DFT results

Q: What does r2SCAN, at 0 K, by one route give for HoBiCd2O6 in R3, #146?
A: The spontaneous polarization Ps is 47.6 μC/cm².